Computed values

Compound & Functional & Remark & Standard deviation over sites of the reaction energy of filling the O vacancy (from ½N2, charge 0 when empty and -1 when filled, Fermi level at the conduction band minimum) [eV] & Standard deviation over sites of the reaction energy of filling the O vacancy (from ½N2, charge +2 when empty and -1 when filled, Fermi level at the conduction band minimum) [eV] \\
\hline
substitutional nitrogen impurity (N_O) in an amorphous oxide of Ga and Zn in the atomic ratio 1:1 & HISS & a learned potential made the glass; not checked against measurements, and a related check on crystals missed & 0.59 & 0.90 \\